First-principles data

compound, symmetry, case, method, remark, total spin magnetic moment of the cell [μ_B], max. atomic spin moment m_s [μ_B]
Al2O3, R3m, "N substituting for O (site 2 of 3), under -2% of biaxial strain in the (0001) plane, 8.33% N", GGA-PBE, -, 0.999, 0.467
monoclinic Al₄Se₃S, No. 8, "neutral Al-on-S antisite, 32-atom cell", rev-vdW-DF2, -, 0.998, 0.059
rutile titanium dioxide, -, "neutral vacancy on the Ti sublattice, under -1% of biaxial strain in the (001) plane, 48-atom cell", r²SCAN, "doubtful: the moment doesn't fit the electron count, so bands are partly filled on this k-mesh", 2.886, 0.845
Al3InPAs3, Amm2, "neutral As vacancy (next to 3 Al and 1 In), 32-atom cell", GGA-PBE, "doubtful: the moment doesn't fit the electron count, so bands are partly filled on this k-mesh", 0.888, 0.058
monoclinic In₂GaAl₂P₅, No. 8, "neutral Al self-interstitial, 30-atom cell", SCAN, doubtful, 0.106, 0.008
O3-sodium chromite, No. 166, "S substituting for O, 1 in 14", GGA-PBE, not the ground state, 21, 2.798
orthorhombic LaYAl₂O₆, No. 44, "Pb substituting for Al, 1 in 8", RPBE, -, 1, 0.265
trigonal gallium phosphide, No. 156, "O substituting for P, 1 in 18", HSE, -, 1, 0.069
ilmenite-type lithium tantalate, -, "W substituting for Ta, 12.5% W", GGA-PBE, -, 0.998, 0.640
orthorhombic HfWO₅, No. 25, "N substituting for O (site 6 of 6), 5% N", GGA-PBE, -, 1.001, 0.270
willemite-II silicon nitride, No. 220, "Al substituting for Si, 1 in 12", GGA-PBE, -, 0.999, 0.065
trigonal InGaPSb, No. 156, "Sn substituting for Ga (next to 4 P), 25% Sn", HSE, doubtful, 0.393, 0.112
trigonal Sn₃Ge₅, No. 156, "neutral vacancy on the Sn sublattice (site 1 of 3), 32-atom cell", r²SCAN+rVV10, doubtful, 0.269, 0.031
cubic CsK₃Br₄, No. 229, "Se substituting for Br, 6.25% Se", WC, -, 1, 0.904
trigonal Hf₂S₃Se, No. 156, "As substituting for S (site 3 of 3), 1 in 12", rev-vdW-DF2, doubtful, 0.007, 0.001
tetragonal LaCrAsS, No. 129, "neutral As-on-Cr antisite, 32-atom cell", HSE, -, 5.356, 3.438
GeSi3, P3m1, "As substituting for Ge, under -1.5% of biaxial strain in the (0001) plane, 1 in 9", PW91, doubtful, 0.381, 0.008
tetragonal CZTS, No. 82, "neutral Zn-on-Sn antisite, 32-atom cell", GGA-PBEsol, doubtful, 0.138, 0.012
inverse spinel magnesium orthostannate, No. 74, "Al substituting for Sn, 1 in 4", LDA, -, 1, 0.225
orthorhombic Al₄P₃As, No. 38, "Sn substituting for P (site 2 of 2), 1 in 18", LDA, "doubtful: the moment doesn't fit the electron count, so bands are partly filled on this k-mesh", 0.501, 0.191
orthorhombic AlB₂P₃, No. 36, "Hg substituting for Al, 1 in 12", GGA-PBE, doubtful, 0.249, 0.019
monoclinic magnesium metavanadate, No. 12, "neutral vacancy on the O sublattice (2-fold site), 27-atom cell", GGA-PBEsol, -, 2, 1.433
hexagonal silica, No. 182, "neutral vacancy on the Si sublattice, 36-atom cell", r²SCAN, -, 4, 0.710
trigonal lanthanum yttrium oxide, No. 156, "neutral vacancy on the Y sublattice, 30-atom cell", PW91, -, 3, 0.554